CdZnTe2 (R3m); LDA; calculated widest band gap in the vicinity of the Fermi level 0.603 eV; calculated electronic gap between occupied and empty levels 0.603 eV
Sr4ZnIn (1 1 0) surface (P4/mmm), 5.6 Å film; HSE06; calculated band-gap energy 0.00 eV
4H-AgI; HISS; calculated minimum direct energy gap 3.035 eV; reciprocal of the direction-averaged inverse hole effective mass 0.734 m_e; vs experiment: AgI (wurtzite, P63mc): band gap 2.8 eV (300 K)
AlGa3N2PSb (Imm2); HSE06; near-Fermi-level density of states (DOS, window half-width ≈ 0.4 eV) 0.104 states/eV per atom